We ran r2SCAN on Sc5Ni2Sb (I4/mcm) and found that its formation energy is -0.57 eV/atom.

We ran DD-RSH-CAM with spin-orbit coupling on LaSiBO5 stillwellite (P3121) and found that its theoretical VBM–CBM gap is 9.04 eV.

We ran HSE06 on Sr2PrSbO6 (P21/c) (remark: 4f moments left out) and found that its net magnetization is 0.00 μB/atom.

When SnSi2S6 (C2/c) is calculated with r²SCAN's bands fitted to HSE06's (with spin-orbit coupling), the HSE06 band gap of the underlying bands, including spin–orbit coupling is 2.72 eV.

We ran r2SCAN on Sc5Ge3 (P63/mcm) and found that its r2SCAN-calculated λ × mean-squared phonon energy is 122 meV², its logarithmic average phonon frequency ω_log in r2SCAN is 20.1 meV and its thermodynamic critical field Hc at 0 K is 0 mT.

When Bi2Ir2O7 pyrochlore is calculated with r²SCAN, from the optical spectrum, the intraband plasma energy ħω_p is 2.72 eV.

We ran r²SCAN+rVV10 on Hf3GaN (Cmcm) and found that its formation energy is -1.17 eV/atom.

We ran r2SCAN on LaThN2 (R-3m) and found that its smallest principal plasma frequency ħω_p is 4.85 eV, its ωp,mid/ωp,max (principal values) is 1, its fraction of incident solar radiation absorbed by a flat surface is 47 %, its visible light transmittance of a film 10 nm thick is 91 %, its localized surface plasmon resonance quality factor −ε1/ε2 at 633 nm is 0.02 and its reflectance (633 nm) is 18 %.

When the Mn2Pd5Zn (201) surface (Pbam) is calculated with r2SCAN, the work function Φ is 4.59 eV.

When the NiZnAl4 (213) surface (I41/amd) (without spin polarization) is calculated with r2SCAN, the surface energy γ is 1.41 J/m².

When Mg3Ga2S6 (R3) (temperature: 300) is calculated with Boltzmann equation in PET-MAD, on a structure that the potential relaxed and DFT didn't, the MLIP-BTE fraction of phonon thermal conductivity arising from intermode tunneling at 300 K is 2.07 %, the 4ph share of the total scattering rate of heat-carrying phonons at 300 K (phonon BTE with an ML potential) is 6.3 %, the phonon mean free path at 50% cumulative lattice thermal conductivity at 300 K (BTE, machine-learning potential) is 94.6 nm, the κL along a at 300 K (MLIP, BTE) is 6.72 W m-1 K-1, the lattice thermal conductivity along the b axis at 300 K from the Boltzmann transport equation with a machine-learning potential is 6.72 W m-1 K-1 and the c-axis lattice thermal conductivity at 300 K from the Boltzmann transport equation with a machine-learned potential is 6.77 W m-1 K-1.

We ran HSE06 with spin-orbit coupling where it matters, at 300 K on Rb3BP2 (C2/c) and found that its HSE06 hole DOS mass is 3.33 m_e.

We ran HSE06 on In2F3 (P21/c) and found that its theoretical VBM–CBM gap is 2.16 eV.

We ran r²SCAN+rVV10 on Cu2HgSiTe2Se2 (C2) and found that its average volume per atom is 24.8 Å^3/atom.

When LiVO3 (R-3) (temperature: 900, bands: hse06, carriers: electrons, doping: 19) is calculated with AMSET without the carriers' screening of phonons (r²SCAN's bands fitted to HSE06's, with spin-orbit coupling), the Seebeck coefficient calculated with AMSET at 900 K and an electron concentration of 10¹⁹ cm⁻³ is -637 uV/K, the maximum n-type power factor at 900 K (AMSET) is 3.6 μW/(cm K²), the AMSET-calculated best-axis power factor (PF) at 900 K, maximized over electron concentration is 5.1 μW/(cm K²), the AMSET peak σS² along the most favourable axis divided by σS² along the least favourable axis at equal n-type doping and 900 K is 8.3 and the peak n-type ZT at 900 K with an assumed lattice thermal conductivity is 0.31.

When LaPdSbO6 (P312) is calculated with r2SCAN, the lattice thermal conductivity along the a axis at 300 K from the Boltzmann transport equation with r2SCAN is 9.98 W m-1 K-1, the r2SCAN lattice thermal conductivity κL in the b direction at 300 K from the phonon Boltzmann equation is 9.98 W m-1 K-1, the κL along c at 300 K (r2SCAN-BTE) is 7.09 W m-1 K-1, the Λ at κ_cum/κL = 0.5 (r2SCAN phonon BTE, 300 K) is 32.7 nm, the direction-averaged phonon thermal conductivity of the isotopically pure crystal at 300 K from the Boltzmann transport equation with r2SCAN is 9.07 W m-1 K-1 and the four-phonon contribution to the total scattering rate of heat-carrying phonons at 300 K (BTE, r2SCAN) is 4.0 %.

We ran r2SCAN on the L12 Cu3Ag (110) surface and found that its work function Φ is 4.45 eV.

When Ta4Mo (I4/mmm) (spin-orbit: if heavy) is calculated with Eliashberg theory (on r²SCAN's linear response, with PBEsol's spin-orbit correction), the superconducting Tc within the isotropic approximation to Eliashberg theory is 6.2 K, the superconducting transition temperature from anisotropic Eliashberg theory in r2SCAN, including any correction for spin-orbit coupling is 6.6 K, the dimensionless e-ph coupling constant is 0.87, the logarithmic average phonon frequency ω_log in r2SCAN, including any spin-orbit correction is 12.4 meV, the r2SCAN electronic specific heat coefficient γ, including any spin-orbit correction is 25.41 mJ/(mol K²) and the intrinsic London penetration depth from r²SCAN, with any correction for spin-orbit coupling is 37 nm.

When Sc3Ni4Si4 (Immm) is calculated with r²SCAN+rVV10, the average volume per atom is 14.0 Å^3/atom.

When TcRh (P-6m2) is calculated with r2SCAN, the 300 K resistivity of 8-nm-wide square nanowires from r2SCAN, corrected for spin-orbit interaction where applicable is 14.7 μΩ cm, the Drude relaxation time at 300 K (r2SCAN, with any spin-orbit correction) is 8.2 fs, the electrical resistivity due to phonon scattering at 77 K in the Ziman approximation, using r2SCAN with any correction for spin-orbit interaction is 1.19 μΩ cm, the plasma frequency (r2SCAN, with any SOC correction) is 7.79 eV, the relative increase in electron-phonon resistivity with temperature at 300 K in r²SCAN (spin-orbit correction included, if any) is 0.375 % per K and the ratio of the largest to the smallest principal resistivity is 1.13.

We ran r2SCAN on BaY3F11 (P-1) and found that its formation energy is -4.40 eV/atom.

We ran HSE06 on AgAuS2 (C2/m) and found that its theoretical Eg (direct) is 1.64 eV.

When Rb4TeO5 (I4) is calculated with r2SCAN, the formation energy is -1.54 eV/atom.

We ran r2SCAN on CdZn4Te5 (I-4) and found that its G is 22 GPa and its modulus of elasticity is 58 GPa.

We ran r2SCAN on Y4MnSe7 (Cm) and found that its volumetric mass density is 5.31 g/cm3, its formation energy ΔEcp relative to the most competing phases is 40 meV/atom and its cohesive energy Ec is 5.07 eV/atom.

When YSc2Te (Cmcm) is calculated with r²SCAN+rVV10, the volumetric mass density is 5.01 g/cm3, the formation energy ΔEcp relative to the most competing phases is 39 meV/atom, the cohesive energy Ec is 4.56 eV/atom and the N(EF) is 0.76 per eV per atom.

When the AgIn5Se8 (001) surface (P-42m) is calculated with r2SCAN, the VBM depth below vacuum is 5.70 eV.

When B20 TcSi is calculated with r2SCAN, the average volume per atom is 13.4 Å^3/atom.

We ran HSE06 on Ca3(BO3)P (P63/mmc) (temperature: 300) and found that its HSE06 lattice thermal conductivity κ_lat in the c direction at 300 K from the phonon Boltzmann equation is 3.39 W m-1 K-1.

We ran Boltzmann transport at a constant relaxation time (r²SCAN's bands fitted to HSE06's, with spin-orbit coupling) on Cd5OS4 (I-4m2) (temperature: 900, bands: hse06, doping: 19) and found that its Seebeck coefficient at 900 K and a hole concentration of 10¹⁹ cm⁻³ in the constant relaxation time approximation is 538 uV/K, its hole conductivity effective mass at 900 K and a carrier concentration of 10¹⁹ cm⁻³ is 1.48 m_e, its p-type complexity factor Nv*K* at 900 K and p = 10¹⁹ cm⁻³ is 1.8, its maximum p-type power factor at 900 K (τ = 10 fs) is 43.5 μW/(cm K²), its maximum p-type power factor along the best axis at 900 K (τ = 10 fs) is 58.3 μW/(cm K²) and its best-to-worst-axis S²σ ratio at 900 K, at the hole concentration that maximizes the best-axis S²σ is 4.2.

When TbS2 (P4/nmm) is calculated with r²SCAN+rVV10, the formation energy is -2.00 eV/atom.

We ran strained cells' levels (r²SCAN, without spin-orbit coupling) on Cd5TeS4 (I-4) (temperature: 600, bands: hse06, carriers: electrons, doping: 19) and found that its conduction-band deformation potential is 4.1 eV.